Calculated properties

La5Ag2Al (I4/mcm, No. 140) by r2SCAN meta-GGA -> saturation magnetization 0.036 T, spin polarization at E_F 3 %